Computed values

gaseous RhBr3, name: rhodium tribromide by binary-encounter-Bethe (BEB) theory on Hartree-Fock orbitals with an ωB97M-V threshold (remark: not checked against measurements; Hartree-Fock's electronic state may differ from DFT's; a ground state's spin is unsure) -> ionization rate constant Kiz for Maxwellian electrons at Te = 2 eV 6.7e-16 m³/s, ionization rate constant Kiz for Maxwellian electrons at Te = 3 eV 5e-15 m³/s, ionization rate constant Kiz for Maxwellian electrons at Te = 5 eV 2.9e-14 m³/s, ionization rate constant Kiz for Maxwellian electrons at Te = 10 eV 1.4e-13 m³/s
gaseous GaMe(NH2)2, name: diamido(methyl)gallium by binary-encounter-Bethe (BEB) theory on Hartree-Fock orbitals with an ωB97M-V threshold (remark: not checked against measurements) -> ionization rate constant Kiz for Maxwellian electrons at Te = 2 eV 3.2e-16 m³/s, ionization rate constant Kiz for Maxwellian electrons at Te = 3 eV 2.4e-15 m³/s, ionization rate constant Kiz for Maxwellian electrons at Te = 5 eV 1.5e-14 m³/s, ionization rate constant Kiz for Maxwellian electrons at Te = 10 eV 7.5e-14 m³/s